Simulation summary

Q: What does HSE06 hybrid DFT give for ZnSnN2 in Pmc21?
A: The calculated VBM–CBM gap is 1.3 eV.

Task: estimate the BEEF-vdW result for KSiH3 in Pnma (compare: mixture) (remark: relaxed again to a volume 12% larger than its try's).
Answer: DFT formation energy E_form (BEEF-vdW) -0.144 eV atom⁻¹, BEEF-vdW ensemble spread in E_form 0.093 eV atom⁻¹, spread in the energy relative to the mixture of competing phases 21 meV per atom and share of ensemble functionals that energetically favor it over the mixture of competing phases 23 %

Q: What does r2SCAN+rVV10 give for NaBa2InS4 in Ama2?
A: The volume per atom is 26 Å^3/atom.

Task: estimate the r2SCAN meta-GGA result for Ti5P3 in P63/mcm.
Answer: ρ 4.77 g/cm^3, energy above the convex hull of competing phases 33 meV per atom, cohesion energy 5.40 eV atom⁻¹ and N(EF) 0.87 per eV per atom
When it is measured, the density is 4.69 g/cm³ (crystal or theoretical maximum density).

Task: estimate the r2SCANh result for Ca2P3Cl in C2/c.
Answer: volume per atom 26 Å^3/atom

Q: What does r2SCAN meta-GGA give for K3TaS4 in Pnma?
A: The ε_elec from r2SCAN is 3.55.

Task: estimate the r2SCAN meta-GGA result for Ti6PtGe in F4132.
Answer: E_f -0.6 eV atom⁻¹

Task: estimate the DFT (PBE) result for CsAu5Se3 in Pmma.
Answer: E_f -0.3 eV atom⁻¹

Q: What does r2SCAN+U give for LaFe4Si3O12 in R-3?
A: The shear modulus μ is 135.5 GPa and the E-modulus is 341 GPa.

Task: estimate the DFT (PBE) result for Li5Sc2Cu5Al3 in P3m1.
Answer: magnetic moment per atom 0.0 μ_B/atom

Q: What does DFT (PBE) give for CaHo2Te4 in R-3m?
A: The E_f is -1.4 eV atom⁻¹.

Q: What does r2SCAN+rVV10 give for RbLaSe2 in R-3m?
A: The ρ is 4.72 g/cm^3, the energy above the convex hull of competing phases is -142 meV per atom and the cohesion energy is 4.70 eV atom⁻¹.

Task: estimate the r2SCAN meta-GGA result for CrMoF6 in R-3.
Answer: volume per atom 13 Å^3/atom

Q: What does r2SCAN+U give for LuFe4Hf3O12 in Pc?
A: The volume per atom is 11 Å^3/atom.

Task: estimate the HSE06 hybrid DFT result for Ba2LaSbO6 in Fm-3m.
Answer: magnetic moment per atom 0.0 μ_B/atom

Task: estimate the r2SCAN+rVV10 result for Rb2CrF6 in C2/m.
Answer: E_f -3.1 eV atom⁻¹